Simulation summary

Zn4SeS2Te in I-4, +1% biaxial strain in the (100) plane
functional: DFT-r2SCAN
energy relative to the unstrained structure: 1.155 meV per atom
half-trace of the in-plane stress tensor (compression negative): 0.816 GPa

BaSnF6 in R-3m, -1% axial strain in the [11-20] direction
functional: r²SCAN+SOC
energy relative to the unstrained structure: 0.356 meV per atom
longitudinal stress in uniaxial tension (+) or compression (−): -0.761 GPa

MgLaScCd in F-43m, +2% axial strain in the [100] direction
functional: SevenNet-0 (machine-learned potential)
energy relative to the unstrained structure: 1.150 meV per atom
longitudinal stress in uniaxial tension (+) or compression (−): 0.691 GPa

AuAlS2 in R-3m, +1% (0001) biaxial strain
functional: PET-MAD-S 1.6 (machine-learned potential)
energy relative to the unstrained structure: 1.701 meV per atom
half-trace of the in-plane stress tensor (compression negative): 1.358 GPa